Calculated properties

crystal, symmetry, measured, theory, incompressibility [GPa]
PbAs₂Te₄, "P2₁/m, no. 11", -, r2SCAN+rVV10, 26
SiB₂S₃, "Im-3, no. 204", -, r2SCAN, 30
HfCu, "P4/nmm, no. 129", -, r2SCAN, 136
MnVSiO4, Imma, -, r2SCAN+U, 195
Li13Mg3Pd5Ge5Te3, R3m, -, PBEsol, 54
Ba₃Pd₂S, "Cmmm, no. 65", -, PBEsol, 36
Li₈Cu₃HgGe₄, "P-43m, no. 215", -, r2SCAN+rVV10, 65
CuBeSi, "F-43m, no. 216", -, r2SCAN, 116
SrLa₂Nb₂WO₁₂, "P2₁/c, no. 14", -, r2SCAN, 92
RbGaSi7Te12, P1, -, PBEsol, 6
Tl₂InGaTe₄, "P4/nbm, no. 125", -, r2SCAN+rVV10, 28
Mo₃Re₂C₄, "R3m, no. 160", -, r2SCAN, 377
PoS2, R-3m, -, r2SCAN+D4, 29
Fe₃N, "I4₁/amd, no. 141", "Fe3N (ε, P6322): bulk modulus = 172 GPa", r2SCAN, 119
AgCuZn₂Au₂Si₂Te₈, "P-4, no. 81", -, r2SCAN, 54
Y₂Sc₄Si₆O₂₁, "P2₁/c, no. 14", -, r2SCAN, 152